Computed values

formula  symmetry  system  theory  result
tetragonal cerium ruthenium silicide (CeRuSi3)  I4mm  -  PET-OMat-S (machine-learned potential)  cell volume per atom 17.5 Å³ per atom
tetragonal Hf-Mo-Pd compound Hf4MoPd3  P4/mmm  (110) surface plane, 4.6 Å film  DFT-r2SCAN  work function φ 3.99 eV